## Sn8Au2Ag3Co (No. 6)
r2SCAN+rVV10 results
remark: doubtful: it includes the strain energy of another functional's geometry
formation enthalpy: 0.02 eV per atom

## Cs2PdZnBr6 (I4/mmm)
hybrid DFT (HSE06) results
formation enthalpy: -1.28 eV per atom

## LaCuO3 (Ama2)
optB88-vdW results
formation enthalpy: -2.27 eV per atom

## ZrSe3 (No. 63)
r2SCAN+D3(BJ) results
formation enthalpy: -1.24 eV per atom

## Ag2MgGeSe4 (No. 1)
DFT (r2SCAN) results
formation enthalpy: -0.53 eV per atom

## SnNiMn (No. 194)
DFT-PBEsol results
formation enthalpy: -0.10 eV per atom

## ZnSn2O3 (P4mm)
r2SCAN+D3(BJ) results
formation enthalpy: -1.33 eV per atom

## GaFe2U2 (No. 127)
DFT (r2SCAN) results
remark: doubtful: it includes the strain energy of another functional's geometry
formation enthalpy: 0.02 eV per atom

## C56H62Si2 (No. 2)
PET-OMat-S+D3(BJ) (machine-learned potential) results
remark: doubtful: the cell isn't fully relaxed
formation enthalpy: -0.09 eV per atom

## TlAg7 (No. 225)
WC results
remark: doubtful: it includes the strain energy of another functional's geometry
formation enthalpy: 0.04 eV per atom

## Sn4C2TeSe (No. 187)
hybrid DFT (HSE06) results
formation enthalpy: 0.71 eV per atom

## Sn2Cu3Pd4 (No. 12)
DFT (r2SCAN) results
remark: doubtful: it includes the strain energy of another functional's geometry
formation enthalpy: -0.32 eV per atom

## Al3InO6 (No. 12)
TPSS results
formation enthalpy: -2.64 eV per atom

## Pt3GeS4 (No. 25)
N12 results
formation enthalpy: 0.03 eV per atom

## NbCuSe3 (No. 12)
DFT (r2SCAN) results
formation enthalpy: -0.50 eV per atom

## AlGa5N2Sb4 (No. 5)
DFT (LDA) results
remark: doubtful: it includes the strain energy of another functional's geometry
formation enthalpy: -0.23 eV per atom